oxidation of the Zn–Te bond in the ZnTe cluster model Zn(OH)(H2O)2-TeH by Br2 in aqueous solution, 3 additional explicit water molecules, 1 M etchant, stepwise oxidation
functional: ωB97M-V/C-PCM//B3LYP-D4
remark: this method missed its lab check; the metal has fewer neighbors than in many solids, so may react far more easily than its film; the metal may hold too few waters; ωB97M-V's barriers on metals are below measured ones
ΔG‡ at 25 °C (maximum rise in G from the reactants or any prior minimum): 6.1 kJ mol⁻¹
log10 of the Eyring rate constant per bond (s⁻¹) at 25 °C and 1 M etchant: 11.7

aqueous H2O2 with F⁻ oxidizing the Ge-Ge bond of the germanium model cluster Ge(GeH3)2(OH)-GeH3, multi-step oxidation pathway, 3 extra explicit waters, 1 mol L⁻¹ pre-associated etchant
functional: r2SCAN-D4/SMD//B3LYP-D4
remark: this method missed its lab check; ωB97M-V's barriers for Ge and SiGe are far above those from measured etch rates
ΔG‡ at 25 °C (maximum rise in G from the reactants or any prior minimum): 85.9 kJ mol⁻¹
lg(k/s⁻¹) per bond from Eyring theory at 25 °C and c(preassociated etchant) = 1 mol/L: -2.2